First-principles data

SiH4(ads) on bare monoclinic-phase HfO2(-111), coverage 0.76 per nm², reacted: split into SiH3 (on O) and H (on Hf), 1 Si-H bond opened by RPBE-D3//r2SCAN+rVV10 (remark: not checked against measurements; other products may be lower) => reactive adsorption energy from the gas (negative if exothermic) -0.53 eV